Relaxed structures from a DFT study of Ni (Fm-3m); in shear on (111) along [-1-12]

They can include metastable forms, forms that only their symmetry keeps from distorting, and reference structures, such as a clean host or a free molecule. Many lattices were held, and may come from another functional.

The crystal (Ni, net moment 0.6 μB), relaxed in PBEsol with its shear strain held at 1.4% and its other strains free:
{"group": "C2/m", "cell": {"a": 4.253, "b": 2.445, "c": 2.436, "beta": 124.78}, "sites": [["Ni", "2a", 0, 0, 0]]}

The crystal (Ni, net moment 0.6 μB), relaxed in PBEsol with its shear strain held at 3.5% and its other strains free:
{"group": "C2/m", "cell": {"a": 4.265, "b": 2.437, "c": 2.416, "beta": 124.02}, "sites": [["Ni", "2a", 0, 0, 0]]}

The crystal (Ni, net moment 0.6 μB), relaxed in PBEsol with its shear strain held at 7% and its other strains free:
{"group": "C2/m", "cell": {"a": 4.279, "b": 2.425, "c": 2.385, "beta": 122.63}, "sites": [["Ni", "2a", 0, 0, 0]]}

The crystal (Ni, net moment 0.6 μB), relaxed in PBEsol with its shear strain held at 10.5% and its other strains free:
{"group": "C2/m", "cell": {"a": 4.287, "b": 2.414, "c": 2.359, "beta": 121.11}, "sites": [["Ni", "2a", 0, 0, 0]]}

The crystal (Ni, net moment 0.6 μB), relaxed in PBEsol with its shear strain held at 14% and its other strains free:
{"group": "C2/m", "cell": {"a": 4.288, "b": 2.404, "c": 2.337, "beta": 119.45}, "sites": [["Ni", "2a", 0, 0, 0]]}

The crystal (Ni, net moment 0.6 μB), relaxed in PBEsol with its shear strain held at 17.5% and its other strains free:
{"group": "C2/m", "cell": {"a": 4.283, "b": 2.395, "c": 2.32, "beta": 117.67}, "sites": [["Ni", "2a", 0, 0, 0]]}

The crystal (Ni, net moment 0.6 μB), relaxed in PBEsol with its shear strain held at 21% and its other strains free:
{"group": "C2/m", "cell": {"a": 4.273, "b": 2.389, "c": 2.308, "beta": 115.79}, "sites": [["Ni", "2a", 0, 0, 0]]}

The crystal (Ni, net moment 0.6 μB), relaxed in PBEsol with its shear strain held at 28% and its other strains free:
{"group": "C2/m", "cell": {"a": 4.247, "b": 2.375, "c": 2.295, "beta": 111.89}, "sites": [["Ni", "2a", 0, 0, 0]]}

The crystal (Ni, net moment 0.5 μB), relaxed in PBEsol with its shear strain held at 31.5% and its other strains free:
{"group": "C2/m", "cell": {"a": 4.228, "b": 2.37, "c": 2.293, "beta": 109.86}, "sites": [["Ni", "2a", 0, 0, 0]]}

The crystal (Ni, net moment 0.6 μB), relaxed in PBEsol with its shear strain held at 24.5% and its other strains free:
{"group": "C2/m", "cell": {"a": 4.262, "b": 2.381, "c": 2.299, "beta": 113.87}, "sites": [["Ni", "2a", 0, 0, 0]]}

The crystal (Ni, net moment 0.7 μB), relaxed in r2SCAN with its shear strain held at 1.4% and its other strains free:
{"group": "C2/m", "cell": {"a": 4.265, "b": 2.453, "c": 2.443, "beta": 124.78}, "sites": [["Ni", "2a", 0, 0, 0]]}

The crystal (Ni, net moment 0.7 μB), relaxed in r2SCAN with its shear strain held at 3.5% and its other strains free:
{"group": "C2/m", "cell": {"a": 4.277, "b": 2.445, "c": 2.423, "beta": 124.01}, "sites": [["Ni", "2a", 0, 0, 0]]}

The crystal (Ni, net moment 0.7 μB), relaxed in r2SCAN with its shear strain held at 7% and its other strains free:
{"group": "C2/m", "cell": {"a": 4.291, "b": 2.434, "c": 2.392, "beta": 122.62}, "sites": [["Ni", "2a", 0, 0, 0]]}

The crystal (Ni, net moment 0.7 μB), relaxed in r2SCAN with its shear strain held at 10.5% and its other strains free:
{"group": "C2/m", "cell": {"a": 4.297, "b": 2.423, "c": 2.366, "beta": 121.09}, "sites": [["Ni", "2a", 0, 0, 0]]}

The crystal (Ni, net moment 0.7 μB), relaxed in r2SCAN with its shear strain held at 14% and its other strains free:
{"group": "C2/m", "cell": {"a": 4.296, "b": 2.414, "c": 2.344, "beta": 119.41}, "sites": [["Ni", "2a", 0, 0, 0]]}

The crystal (Ni, net moment 0.7 μB), relaxed in r2SCAN with its shear strain held at 17.5% and its other strains free:
{"group": "C2/m", "cell": {"a": 4.288, "b": 2.407, "c": 2.327, "beta": 117.59}, "sites": [["Ni", "2a", 0, 0, 0]]}

The crystal (Ni, net moment 0.7 μB), relaxed in r2SCAN with its shear strain held at 21% and its other strains free:
{"group": "C2/m", "cell": {"a": 4.277, "b": 2.401, "c": 2.315, "beta": 115.71}, "sites": [["Ni", "2a", 0, 0, 0]]}

The crystal (Ni, net moment 0.7 μB), relaxed in r2SCAN with its shear strain held at 24.5% and its other strains free:
{"group": "C2/m", "cell": {"a": 4.263, "b": 2.397, "c": 2.308, "beta": 113.75}, "sites": [["Ni", "2a", 0, 0, 0]]}

The crystal (Ni, net moment 0.7 μB), relaxed in r2SCAN with its shear strain held at 31.5% and its other strains free:
{"group": "C2/m", "cell": {"a": 4.227, "b": 2.391, "c": 2.303, "beta": 109.71}, "sites": [["Ni", "2a", 0, 0, 0]]}

The crystal (Ni, net moment 0.7 μB), relaxed in r2SCAN with its shear strain held at 35% and its other strains free:
{"group": "C2/m", "cell": {"a": 4.206, "b": 2.388, "c": 2.307, "beta": 107.66}, "sites": [["Ni", "2a", 0, 0, 0]]}

The crystal (Ni, net moment 0.7 μB), relaxed in r2SCAN with its shear strain held at 28% and its other strains free:
{"group": "C2/m", "cell": {"a": 4.246, "b": 2.394, "c": 2.304, "beta": 111.75}, "sites": [["Ni", "2a", 0, 0, 0]]}

The crystal (Ni, net moment 0.7 μB), relaxed in RPBE with its shear strain held at 1.4% and its other strains free:
{"group": "C2/m", "cell": {"a": 4.361, "b": 2.508, "c": 2.498, "beta": 124.77}, "sites": [["Ni", "2a", 0, 0, 0]]}

The crystal (Ni, net moment 0.7 μB), relaxed in RPBE with its shear strain held at 3.5% and its other strains free:
{"group": "C2/m", "cell": {"a": 4.373, "b": 2.5, "c": 2.477, "beta": 124.02}, "sites": [["Ni", "2a", 0, 0, 0]]}

The crystal (Ni, net moment 0.7 μB), relaxed in RPBE with its shear strain held at 7% and its other strains free:
{"group": "C2/m", "cell": {"a": 4.388, "b": 2.487, "c": 2.446, "beta": 122.63}, "sites": [["Ni", "2a", 0, 0, 0]]}

The crystal (Ni, net moment 0.7 μB), relaxed in RPBE with its shear strain held at 10.5% and its other strains free:
{"group": "C2/m", "cell": {"a": 4.395, "b": 2.476, "c": 2.419, "beta": 121.1}, "sites": [["Ni", "2a", 0, 0, 0]]}

The crystal (Ni, net moment 0.7 μB), relaxed in RPBE with its shear strain held at 14% and its other strains free:
{"group": "C2/m", "cell": {"a": 4.395, "b": 2.467, "c": 2.398, "beta": 119.42}, "sites": [["Ni", "2a", 0, 0, 0]]}

The crystal (Ni, net moment 0.7 μB), relaxed in RPBE with its shear strain held at 17.5% and its other strains free:
{"group": "C2/m", "cell": {"a": 4.388, "b": 2.459, "c": 2.381, "beta": 117.62}, "sites": [["Ni", "2a", 0, 0, 0]]}

The crystal (Ni, net moment 0.6 μB), relaxed in RPBE with its shear strain held at 21% and its other strains free:
{"group": "C2/m", "cell": {"a": 4.376, "b": 2.453, "c": 2.369, "beta": 115.71}, "sites": [["Ni", "2a", 0, 0, 0]]}

The crystal (Ni, net moment 0.6 μB), relaxed in RPBE with its shear strain held at 24.5% and its other strains free:
{"group": "C2/m", "cell": {"a": 4.363, "b": 2.447, "c": 2.361, "beta": 113.76}, "sites": [["Ni", "2a", 0, 0, 0]]}

The crystal (Ni, net moment 0.6 μB), relaxed in RPBE with its shear strain held at 28% and its other strains free:
{"group": "C2/m", "cell": {"a": 4.348, "b": 2.442, "c": 2.358, "beta": 111.78}, "sites": [["Ni", "2a", 0, 0, 0]]}

The crystal (Ni, net moment 0.6 μB), relaxed in RPBE with its shear strain held at 31.5% and its other strains free:
{"group": "C2/m", "cell": {"a": 4.333, "b": 2.437, "c": 2.358, "beta": 109.78}, "sites": [["Ni", "2a", 0, 0, 0]]}

The crystal (Ni, net moment 0.6 μB), relaxed in RPBE with its shear strain held at 26.25% and its other strains free:
{"group": "C2/m", "cell": {"a": 4.356, "b": 2.444, "c": 2.359, "beta": 112.78}, "sites": [["Ni", "2a", 0, 0, 0]]}
